r2SCAN+rVV10 gives LaBaCsCl$_{6}$ (space group P$\bar{3}$1c, trigonal) an E$_{form}$ of -2.70 eV atom⁻¹.